Simulation summary

When trigonal CdGeNAs (P3m1) (at 1 GPa) is calculated with SevenNet-0 (machine-learned potential), the volume is 19 Å³/atom.
When Pb2ZrTiO6 (P4/mmm) is calculated with PBE, the volume is 14 Å³/atom.